Simulation summary

bilayer of MoSiGeN4 (N-Ge-N-Mo-N-Si-N from the bottom) on MoSiGeN4 (N-Si-N-Mo-N-Ge-N from the bottom) in AbBcBbA BcCaCcB stacking, atomic planes listed from the bottom, A/B/C for anions and a/b/c for cations
functional: rev-vdW-DF2
remark: not checked against measurements
absolute VBM position (referenced to the vacuum above): -5.250 eV
CBM energy referenced to the top-surface vacuum level: -4.060 eV

an antiparallel bilayer of CdI2-type ZnBr2 on ZrS2 in AbC AcB stacking, sites lettered from the bottom, anions in capitals, strained to a common lattice
functional: r²SCAN+rVV10
remark: not checked against measurements
VBM at Γ relative to the vacuum level above: -6.755 eV
layer-projected weight of the valence band maximum (VBM) on layer 1 from the bottom: 100 %
layer-projected weight of the valence band maximum (VBM) on layer 2 from the bottom: 0.00 %
EC(M) − E_vac,top: -5.166 eV
wavefunction weight on layer 1 from the bottom at the conduction band edge Ec: 100 %
wavefunction weight on layer 2 from the bottom at the conduction band edge Ec: 0.00 %